the gas-phase oxidative addition Pt(CH2CHCH2)2 + HI → PtH(CH2CHCH2)2I by transition-state theory with Eckart tunneling on ωB97M-V//ωB97X-D3(BJ) (remark: this method missed its lab check on rates; may be far slower at low pressure) → common logarithm of the high-pressure limiting rate coefficient in cm³ molecule⁻¹ s⁻¹ at 100 °C -17.8, common logarithm of the high-pressure limiting rate coefficient in cm³ molecule⁻¹ s⁻¹ at 200 °C -16.8, common logarithm of the high-pressure limiting rate coefficient in cm³ molecule⁻¹ s⁻¹ at 300 °C -16.2, common logarithm of the high-pressure limiting rate coefficient in cm³ molecule⁻¹ s⁻¹ at 400 °C -15.7
gas-phase protolysis Cu(acac)2 + N2H4 → Cu(NH2NH)(acac) + Hacac, Hacac: acetylacetone (enol), acac: acetylacetonate by transition-state theory with Eckart tunneling on ωB97M-V//ωB97X-D3(BJ) (remark: this method missed its lab check on rates) → common logarithm of the high-pressure limiting rate coefficient in cm³ molecule⁻¹ s⁻¹ at 100 °C -21.9, common logarithm of the high-pressure limiting rate coefficient in cm³ molecule⁻¹ s⁻¹ at 200 °C -20.2, common logarithm of the high-pressure limiting rate coefficient in cm³ molecule⁻¹ s⁻¹ at 300 °C -19.1, common logarithm of the high-pressure limiting rate coefficient in cm³ molecule⁻¹ s⁻¹ at 400 °C -18.3
exchange reaction WF6(g) + AlH(CH3)2(g) → WHF5(g) + Al(CH3)2F(g) by transition-state theory with Eckart tunneling on PW6B95-D3(BJ)//ωB97X-D3(BJ) (remark: not checked against measurements; overstated, as the saddle lies below the reactants) → common logarithm of the high-pressure limiting rate coefficient in cm³ molecule⁻¹ s⁻¹ at 100 °C -14.0, common logarithm of the high-pressure limiting rate coefficient in cm³ molecule⁻¹ s⁻¹ at 200 °C -14.0, common logarithm of the high-pressure limiting rate coefficient in cm³ molecule⁻¹ s⁻¹ at 300 °C -13.9, common logarithm of the high-pressure limiting rate coefficient in cm³ molecule⁻¹ s⁻¹ at 400 °C -13.9
gas-phase abstraction from ZrCl4 by atomic hydrogen to form ZrCl3 and HCl by transition-state theory with Eckart tunneling on r²SCAN-D4//ωB97X-D3(BJ) (remark: not checked against measurements) → common logarithm of the high-pressure limiting rate coefficient in cm³ molecule⁻¹ s⁻¹ at 100 °C -15.8, common logarithm of the high-pressure limiting rate coefficient in cm³ molecule⁻¹ s⁻¹ at 200 °C -14.5, common logarithm of the high-pressure limiting rate coefficient in cm³ molecule⁻¹ s⁻¹ at 300 °C -13.6, common logarithm of the high-pressure limiting rate coefficient in cm³ molecule⁻¹ s⁻¹ at 400 °C -13.0
reaction AlF3(g) + SiHCl3(g) → Al(SiCl3)F2(g) + HF(g) by transition-state theory with Eckart tunneling on CCSD(T)//ωB97X-D3(BJ) (remark: not checked against measurements) → common logarithm of the high-pressure limiting rate coefficient in cm³ molecule⁻¹ s⁻¹ at 100 °C -39.7, common logarithm of the high-pressure limiting rate coefficient in cm³ molecule⁻¹ s⁻¹ at 200 °C -34.2, common logarithm of the high-pressure limiting rate coefficient in cm³ molecule⁻¹ s⁻¹ at 300 °C -30.7, common logarithm of the high-pressure limiting rate coefficient in cm³ molecule⁻¹ s⁻¹ at 400 °C -28.2
the gas-phase ligand exchange AlH(CH3)2 + Zn(C2H5)2 → AlH(C2H5)(CH3) + Zn(C2H5)(CH3) by transition-state theory with Eckart tunneling on ωB97M-V//ωB97X-D3(BJ) (remark: not checked against measurements; part of the path wasn't followed, so the barrier may be higher; overstated, as the saddle lies below the reactants; another path may be far faster) → common logarithm of the high-pressure limiting rate coefficient in cm³ molecule⁻¹ s⁻¹ at 100 °C -10.5, common logarithm of the high-pressure limiting rate coefficient in cm³ molecule⁻¹ s⁻¹ at 200 °C -11.5, common logarithm of the high-pressure limiting rate coefficient in cm³ molecule⁻¹ s⁻¹ at 300 °C -12.1, common logarithm of the high-pressure limiting rate coefficient in cm³ molecule⁻¹ s⁻¹ at 400 °C -12.5
reaction WF6(g) + SiH4(g) → W(SiH3)F5(g) + HF(g) by transition-state theory with Eckart tunneling on ωB97M-V//ωB97X-D3(BJ) (remark: not checked against measurements) → common logarithm of the high-pressure limiting rate coefficient in cm³ molecule⁻¹ s⁻¹ at 100 °C -43.6, common logarithm of the high-pressure limiting rate coefficient in cm³ molecule⁻¹ s⁻¹ at 200 °C -37.0, common logarithm of the high-pressure limiting rate coefficient in cm³ molecule⁻¹ s⁻¹ at 300 °C -32.7, common logarithm of the high-pressure limiting rate coefficient in cm³ molecule⁻¹ s⁻¹ at 400 °C -29.6
the gas-phase silylation NbF5 + Si2Cl6 → Nb(SiCl3)F4 + SiCl3F by transition-state theory with Eckart tunneling on r²SCAN-D4//ωB97X-D3(BJ) (remark: not checked against measurements) → common logarithm of the high-pressure limiting rate coefficient in cm³ molecule⁻¹ s⁻¹ at 100 °C -32.7, common logarithm of the high-pressure limiting rate coefficient in cm³ molecule⁻¹ s⁻¹ at 200 °C -29.0, common logarithm of the high-pressure limiting rate coefficient in cm³ molecule⁻¹ s⁻¹ at 300 °C -26.6, common logarithm of the high-pressure limiting rate coefficient in cm³ molecule⁻¹ s⁻¹ at 400 °C -24.8
exchange reaction GeCl4(g) + AlH3(g) → GeHCl3(g) + AlH2Cl(g) by transition-state theory with Eckart tunneling on ωB97M-V//ωB97X-D3(BJ) (remark: not checked against measurements; part of the path wasn't followed, so the barrier may be higher; overstated, as the saddle lies below the reactants) → common logarithm of the high-pressure limiting rate coefficient in cm³ molecule⁻¹ s⁻¹ at 100 °C -12.4, common logarithm of the high-pressure limiting rate coefficient in cm³ molecule⁻¹ s⁻¹ at 200 °C -12.5, common logarithm of the high-pressure limiting rate coefficient in cm³ molecule⁻¹ s⁻¹ at 300 °C -12.6, common logarithm of the high-pressure limiting rate coefficient in cm³ molecule⁻¹ s⁻¹ at 400 °C -12.6
In(CH3)3 + CH3OH → In(CH3O)(CH3)2 + CH4 (gas-phase protonolysis) by transition-state theory with Eckart tunneling on ωB97M-V//ωB97X-D3(BJ) (remark: this method missed its lab check on rates) → common logarithm of the high-pressure limiting rate coefficient in cm³ molecule⁻¹ s⁻¹ at 100 °C -19.0, common logarithm of the high-pressure limiting rate coefficient in cm³ molecule⁻¹ s⁻¹ at 200 °C -18.1, common logarithm of the high-pressure limiting rate coefficient in cm³ molecule⁻¹ s⁻¹ at 300 °C -17.5, common logarithm of the high-pressure limiting rate coefficient in cm³ molecule⁻¹ s⁻¹ at 400 °C -16.9
gas-phase reaction Ru(cyclo[CHCHCHCHN])(EtCp) + Si(OH)(OSiH3)3 → Ru(EtCp)(OH) + Si(OSiH3)3(cyclo[NCHCHCHCH]), second reactant: a molecular model of a lone silanol; surface modeled: silica by transition-state theory with Eckart tunneling on PBE0-D3(BJ)//ωB97X-D3(BJ) (remark: not checked against measurements; in ωB97M-V at 300 °C it's limited by the products' separation, so only an upper bound) → common logarithm of the high-pressure limiting rate coefficient in cm³ molecule⁻¹ s⁻¹ at 100 °C -38.6, common logarithm of the high-pressure limiting rate coefficient in cm³ molecule⁻¹ s⁻¹ at 200 °C -32.3, common logarithm of the high-pressure limiting rate coefficient in cm³ molecule⁻¹ s⁻¹ at 300 °C -28.2, common logarithm of the high-pressure limiting rate coefficient in cm³ molecule⁻¹ s⁻¹ at 400 °C -25.4
the gas-phase silylation PtCl2(CO)2 + SiH2Cl2 → Pt(SiHCl2)Cl(CO)2 + HCl by transition-state theory with Eckart tunneling on CCSD(T)//ωB97X-D3(BJ) (remark: not checked against measurements; a lower saddle may exist; its basis overbinds saddles with such heavy atoms, so the barrier is probably too low) → common logarithm of the high-pressure limiting rate coefficient in cm³ molecule⁻¹ s⁻¹ at 100 °C -31.6, common logarithm of the high-pressure limiting rate coefficient in cm³ molecule⁻¹ s⁻¹ at 200 °C -28.1, common logarithm of the high-pressure limiting rate coefficient in cm³ molecule⁻¹ s⁻¹ at 300 °C -25.8, common logarithm of the high-pressure limiting rate coefficient in cm³ molecule⁻¹ s⁻¹ at 400 °C -24.2